First-principles data

When SiBr4(ads) on Si0.5Ge0.5(100)-(2×1)-H, with two H per dimer, one on each atom (molecularly adsorbed at 0.82 per nm²) is calculated with r2SCAN+rVV10 (remark: one random arrangement of the alloy), the closest nonbonded contact between adsorbate Br and surface H is 3.06 Å and the largest Δd(Br-Si) on adsorption is 0.005 Å.